Simulation summary

We ran r2SCAN+U on MoTaMg2O6 (space group R3, No. 146) and found that its hull distance is 25 meV per atom, its mass density is 6.30 g/cm^3 and its SOC-corrected formation energy is -2.844 eV atom⁻¹.

We ran r²SCAN on antiperovskite CuCo3N and found that its net magnetization is 1.11 T and its spin polarization P at the Fermi energy is -50 %.

When Y4SiSe3 (space group Pm-3m, No. 221) is calculated with r²SCAN, the absorption cross section per unit volume of a small sphere in water from 400 to 700 nm is 21 μm²/μm³ and the absorption cross section per unit volume of a small sphere in water from 700 to 1350 nm is 17 μm²/μm³.

We ran r²SCAN on FeNi2GaN (space group P4/mmm) and found that its ε2 at 0.5 eV excluding the intraband (Drude) term is 26, its ε2 at 0.75 eV excluding the intraband (Drude) term is 29, its ε2 at 1 eV excluding the intraband (Drude) term is 29, its ε2 at 1.25 eV excluding the intraband (Drude) term is 22, its ε2 at 1.5 eV excluding the intraband (Drude) term is 19 and its ε2 at 2 eV excluding the intraband (Drude) term is 14.

We ran r2SCAN shifted to the HSE06 gap on Ca6Ge2NF (space group Fm-3m, No. 225) and found that its refractive index n (λ → ∞) is 3.56, its high-frequency dielectric constant ε∞ is 12.7, its refractive index at 589 nm is 3.50, its lowest photon energy with direct absorption coefficient α_dir ≥ 1 μm⁻¹ is 0.70 eV, its calculated blueshift of the absorption onset from the bandgap is 0.00 eV and its lowest photon energy with direct absorption coefficient α_dir ≥ 10 μm⁻¹ is 1.28 eV.

When In3Ag (space group P4/mmm, No. 123) is calculated with r²SCAN, the hyperbolic bandwidth is 0.00 eV and the avg. Im ε_inter for λ from 800 to 2500 nm is 67.

When Sn3Y5P (space group P6_3/mcm, No. 193) is calculated with r²SCAN, the DOS at the Fermi level (SOC included) is 0.19 per eV per atom.

When cubic perovskite PaBaO3 is calculated with r²SCAN, the volume per atom is 18.1 A^3/atom.

When Co5CaP3 (space group Cmcm, No. 63) is calculated with r²SCAN, the bulk modulus B is 174 GPa.

We ran r2SCAN+rVV10 on C12H18 (space group R-3, No. 148) and found that its NN C–H separation is 1.09 angstrom and its smallest carbon–carbon separation d_min is 1.40 angstrom.

We ran r²SCAN on Ba2MnTaS6 (space group Fm-3m) and found that its E_form is -1.59 eV atom⁻¹.

When Sc3TaRh4 (space group P4/mmm) is calculated with r²SCAN, the number of electrons in occupied 3d states per Sc atom is 1.8, the occupied Sc 3d band center relative to the Fermi level is -2.72 eV, the number of electrons in occupied 5d states per Ta atom is 3.8, the occupied Ta 5d band center relative to the Fermi level is -3.43 eV, the number of electrons in occupied 4d states per Rh atom is 8.4 and the occupied Rh 4d band center relative to the Fermi level is -3.14 eV.